First-principles data

Compound & System & Theory & Remark & Result \\
\hline
bilayer of α-In2Se3-type Ga2S3 (fourfold side up) on α-In2Se3-type Ga2S3 (fourfold side down) midway between AbBcA BcAaB and AbBcA CaBbC stacking & stacking listed bottom to top, anions in uppercase & HSE06-D3(BJ) on r2SCAN+rVV10 geometries & not checked against measurements; sensitive to the layer spacing, which this method didn't relax & energy relative to AbBcA BcAaB stacking 26.02 meV per unit cell \\
bilayer of α-In2Se3-type Ga2Se3 (fourfold side up) on α-In2Se3-type Ga2Se3 (fourfold side down) midway between AbBcA BcAaB and AbBcA CaBbC stacking & stacking listed bottom to top, anions in uppercase & optB86b-vdW & not checked against measurements; sensitive to the choice of valence shells & energy relative to AbBcA BcAaB stacking 25.45 meV per unit cell; interlayer spacing between the facing atomic planes 3.226 Å \\